formula	case	theory	remark	Eb (positive if bound) vs. interstitial H 5.8 Å into amorphous InGaZnO4, EF at the valence band maximum of amorphous InGaZnO4 [eV]	H dissociation energy to interstitial H 5.8 Å into a-InGaZnO4, EF at mid-gap of a-InGaZnO4 [eV]	H binding energy relative to interstitial H 5.8 Å into a-InGaZnO4, positive if bound, EF at the CBM of a-InGaZnO4 [eV]
W_Ga + H near the interface of amorphous HfO2 on amorphous InGaZnO4	2.8 Å into the a-InGaZnO4 from interface 1	r2SCAN	one site in one model; includes a wider rearrangement of the stack; an unsure charge correction; its depth differs with its charge; not checked against measurements	-0.36	-0.36	-0.36